First-principles data

We ran PBEsol+SOC on URhSn5 (space group P4/mmm) and found that its net moment is 0.26 μB/atom.

We ran DFT (r2SCAN) on Ca₂TiRh₃ (space group R-3m, no. 166) (under biaxial strain of +1.2% in the (11-20) plane) and found that its density of states within about 0.2 eV of the Fermi level is 0.767 states/eV per atom, its energy relative to the unstrained cell is 3.033 meV/atom and its mean in-plane stress, positive in tension is 2.326 GPa.

We ran WC on CaAuIn3 (space group I4mm) (remark: doubtful: it includes the strain energy of another functional's geometry) and found that its energy of formation is -0.44 eV/atom.

We ran PET-MAD-S 1.6 (machine-learned potential) on HfTiAsB (space group P6₃mc, no. 186) (in the HfTiAsP lattice) and found that its shear modulus (Hill average) is 75.62 GPa, its Young's modulus (Hill average) is 178.1 GPa, its elastic constant C11 is 172.3 GPa, its elastic constant C12 is 27.30 GPa, its elastic constant C13 is 62.12 GPa and its elastic constant C33 is 188.4 GPa.

When Mn₅ZnGa₄ (space group P4/mmm, no. 123) (+2.4% biaxial (001) strain at constant perpendicular cell length) is calculated with SOGGA11, the net moment is 1.21 μB/atom.

We ran PET-OMat-S (machine-learned potential) on NiAgCu2Al6 (space group P3m1) and found that its elastic constant C44 is 47.75 GPa, its Poisson's ratio (Hill average) is 0.289, its longitudinal speed of sound in a polycrystal is 5.931 km/s, its transverse speed of sound in a polycrystal is 3.233 km/s and its elastic Debye temperature is 432.7 K.

We ran MACE-MPA-0 (machine-learned potential) on HfCo2NiSi5 (space group P3m1) and found that its volume is 14.2 Å³/atom.

When BaSb₃ (space group P2₁/c, no. 14) (pressurized to 2 GPa) is calculated with hybrid DFT (HSE06), the calculated band gap is 0.75 eV.

When ZrSi₂GeO₈ (space group Cm, no. 8) is calculated with rSCAN, the calculated band gap is 4.38 eV.

We ran DFT (PBEsol) on Na₂Cd₂GeSn (space group P-6m2, no. 187) and found that its density of states within about 0.2 eV of the Fermi level is 0.322 states/eV per atom.

When In₇PAs₆ (space group R3m, no. 160) is calculated with HSE03, the calculated band gap is 0.33 eV.

We ran HSEsol on GaAl₅As₄Sb₂ (space group P3m1, no. 156) and found that its calculated smallest direct gap is 0.543 eV.

When NaInHfF₆ (space group P312, no. 149) is calculated with DFT (PBEsol), the mean electron mass is 0.72 m_e.

When Ta₄Fe₂NiPtSn₄ (space group I-4, no. 82) is calculated with DFT (r2SCAN), the volume is 18.2 Å³/atom.

We ran DFT (PBEsol) on B₇N₃P₃As (space group Imm2, no. 44) (uniaxial strain ε = +0.8% along [001]) and found that its energy relative to the unstrained cell is 0.663 meV/atom and its uniaxial stress, positive in tension is 3.135 GPa.

We ran hybrid DFT (HSE06) on TaCoSi (space group R-3m, no. 166) and found that its bulk modulus is 200 GPa.